Co2NbNi [No. 166], (0001)-oriented surface, 12.3 Å film / vdW-DF2 / net moment 0.23 μB per atom
Ni8Sb [No. 139] / HSE06 / net moment 0.56 μB per atom